Simulation summary

r2SCAN+rVV10 gives a single-layer NbOI₂ sheet with the NbOI₂-type lattice (at +2% strain along the halogen-bridged axis with the other axis held, uniform polarization reversal at fixed lattice, s is the path length over all atoms) (remark: not checked against measurements) an E − E_start at s = 0.04 Å of 2.1 meV per 8-atom cell, an E − E_start at s = 0.08 Å of 7.5 meV per 8-atom cell, an E − E_start at s = 0.12 Å of 10.5 meV per 8-atom cell, an E − E_start at s = 0.16 Å of 6.5 meV per 8-atom cell and an E − E_start at s = 0.21 Å of 3.2 meV per 8-atom cell.